At the r2SCAN+rVV10 level, Ag₃CuI₄ (silver copper iodide) [I4̄2m, tetragonal] shows a rms displacement along one axis at 298 K (Ag) of 0.248 Å, a rms displacement along one axis at 298 K (Cu) of 0.207 Å and a rms displacement along one axis at 298 K (I) of 0.192 Å.
According to HSE06 + spin-orbit coupling, IrSSi [P2₁/c, monoclinic] has a undoped carriers of each sign (900 K) of 4.3e+15 per cm³.
At the r2SCAN+U and HSE06 level, MgW4O12 [P1] shows a static dielectric constant of 39.2.
According to r2SCAN + spin-orbit coupling, CB electrons in AsBiTe₃ [P2₁/m, monoclinic] (remark: The undoped crystal's own electrons and holes change the coefficient by 10 μV/K or more up to 10¹⁸ per cm³ at 300 K, up to 10¹⁹ at 600 K and up to 10²⁰ at 900 K, and the second set's often at heavier doping and lower temperature too. Those values hang on the gap, and on giving electrons and holes the same relaxation time. r2SCAN usually makes a gap too narrow. HSE06 gives these bands a gap of 0.40 eV) has a highest power factor over relaxation time (300 K) of 12 ×10¹⁰ W/(m K² s), a highest power factor over relaxation time (600 K) of 20 ×10¹⁰ W/(m K² s) and a highest power factor over relaxation time (900 K) of 24 ×10¹⁰ W/(m K² s).
At the r2SCAN level, C15 Cr₂Ti (T/K = 300) shows a median free path (heat carriers) of 100 nm, a median speed (heat carriers) of 3.6 km/s and a median lifetime (heat carriers) of 26 ps.
According to r2SCAN, BaPtTeO6 [P312] (remark: signs depend on the cell's orientation) has an ions' part of the Pockels coefficient (r22) of 0.12 pm/V and an ions' part of the Pockels coefficient (r41) of -0.17 pm/V.
According to r2SCAN, pyrochlore Ge₂O₇Y₂ [Fd3̄m, cubic] has a highest polar longitudinal frequency of 711 cm-1.
At the r2SCAN level, LaN₄PZn₂ [I4̄2m, tetragonal] (T/K = 300) shows a lattice thermal conductivity (a) of 9.4 W/(m K), a lattice thermal conductivity (b) of 9.4 W/(m K) and a lattice thermal conductivity (c) of 6.7 W/(m K).